We ran GGA-PBEsol on GaIn3Sb4 (space group P-43m) (remark: doubtful) and found that its shear modulus (Hill average) is 14.68 GPa, its Young's modulus (Hill average) is 39.71 GPa, its elastic constant C11 is 60.82 GPa, its elastic constant C12 is 36.90 GPa, its elastic constant C44 is 16.84 GPa and its Poisson's ratio (Hill average) is 0.352.
When CdMgSe2 (space group I-42d) is calculated with SevenNet-l3i5+D3(BJ) (machine-learned potential), the shear modulus (Hill average) is 14.62 GPa, the Young's modulus (Hill average) is 39.86 GPa, the elastic constant C11 is 59.12 GPa, the elastic constant C12 is 42.50 GPa, the elastic constant C13 is 42.77 GPa and the elastic constant C33 is 61.32 GPa.